Simulation summary

transition state 1 of the Si(NHSiH3)F2-NHSiH3 + H2PO4⁻ reaction in water (Si-N cleavage, silicon nitride cluster model) (3 further explicit waters, etchant at 1 mol/L, associative path; at this point: Si-O forms) was studied in B3LYP-D4/C-PCM, where its d(Si–N) for the bond to the leaving group equals 1.731 Å, its magnitude of the imaginary wavenumber equals 108 cm⁻¹, its Si-O distance (forming bond) equals 2.403 Å and its forming bond–leaving group bond angle equals 88 °.
A Zn atom (bonded to 4 O; 3.49 Å from the defect) at an O vacancy (charge 0; the missing O was bonded to 1 In and 3 Zn; nearest metals Zn at 1.5 Å, Zn at 2.0 Å, Zn at 2.4 Å, In at 2.5 Å and Zn at 3.1 Å) in a-InZnO (In:Zn = 1:5) was studied in r²SCAN (remark: such values missed their lab check; a learned potential made the glass; the sign means little, as η is near 1), where its ⁶⁷Zn quadrupole coupling C_Q (eQV_zz/h) equals -16.2 MHz and its electric-field-gradient (EFG) asymmetry η equals 0.97.
Within r²SCAN+rVV10//rev-vdW-DF2, Al(dmap)I2 adsorbed on Al/Cu-terminated η2-CuAl(001) (axes b < c < a) (dmap: 1-dimethylamino-2-propoxide) (remark: the same calculation in rev-vdW-DF2 missed its lab check on binding energies; some starts fell apart, so it may be short-lived) is found to have a Gibbs adsorption energy within the harmonic approximation at 200 °C and 10 Pa of -1.06 eV, a Gibbs adsorption energy within the harmonic approximation at 300 °C and 10 Pa of -0.75 eV and a Gibbs adsorption energy within the harmonic approximation at 400 °C and 10 Pa of -0.45 eV.
Within r²SCAN molecular dynamics, one impact of a neutral 75 eV Ar atom on fluorinated (-111) surface of monoclinic HfO2 with 18.3 fluorine atoms per square nanometer (normal incidence, aimed 0.1 Å from the highest Hf atom, on a line passing 0.54 Å from an F 1.8 Å above the top and 0.10 Å from an Hf at the top, slab at 0 K) (remark: one trajectory, not a mean) is found to have a largest depth attained by Ar along the inward normal from the uppermost host atom (negative above it) of -1.37 Å, a closest approach d_min of the incident particle to any F atom of 1.24 Å, a closest approach d_min of the incident particle to any Hf atom of 1.67 Å, a closest approach d_min of the incident particle to any O atom of 1.85 Å, a highest recoil energy among the slab's oxygen atoms of 3.27 eV and a highest recoil energy among the slab's hafnium atoms of 8.71 eV.